First-principles data

We ran GFN1-xTB (tight binding) on AsB₄N₂P (space group No. 160) (+0.8% uniaxial strain along [11-20]) and found that its volume is 9.3 Å³ per atom.

When BeCdSSe (space group No. 31) is calculated with DFT-r2SCAN, the density is 4.623 g/cm³, the mean distance to the nearest neighbour is 2.239 Å, the lattice constant a is 3.852 Å, the lattice constant b is 6.859 Å, the lattice constant c is 6.320 Å and the mean distance from Be to its 4 nearest neighbours is 2.249 Å.

When HgZn3S4 (space group P-43m) is calculated with B3LYP+SOC, the computed smallest direct gap is 2.416 eV.

We ran GW (G0W0 from HSE06) on MgWSe4 (space group C2/c) and found that its computed smallest direct gap is 1.013 eV.

When Cu₂NbPt (space group No. 123) is calculated with SevenNet-l3i5 (machine-learned potential) (remark: doubtful: it relaxed to a cell whose proportions differ from the given one's by over 8%), the volume is 14.7 Å³ per atom.

When CsCuSe (space group No. 63) (+2.4% uniaxial strain along [100]) is calculated with r2SCAN+D4, the lowest optical phonon at the zone centre (negative if imaginary) is 20.98 cm⁻¹, the mean electronic relative permittivity is 4.076 and the long-wavelength refractive index (mean over directions) is 2.019.

When HfPdGa2 (space group P4/mmm) is calculated with SCAN, the density of states within about 0.2 eV of the Fermi level is 0.392 states/eV per atom and the mean Fermi velocity is 7.074 10⁵ m/s.

We ran DFT-HSE06 on Hf₂N₄OSTi₂ (space group No. 38) and found that its mean distance from S to its 2 nearest neighbours is 2.229 Å.

When Ni5SiAs (space group P4/mmm) (-0.5% uniaxial strain along [001]) is calculated with PET-OMat-S (machine-learned potential) (remark: without LO-TO splitting), the highest zone-center phonon frequency is 316 cm⁻¹.

When hcp Cd is calculated with DFT-HSE06 (remark: doubtful: the k-mesh, or the interpolation on it, may be too coarse), the density of states within about 0.4 eV of the Fermi level is 0.254 states/eV per atom.

We ran DFT-r2SCAN on Ba₃CaN₂O (space group No. 123) and found that its volume is 24.6 Å³ per atom.

When CuV (space group No. 123) is calculated with optB86b-vdW, the formation energy is 0.12 eV per atom.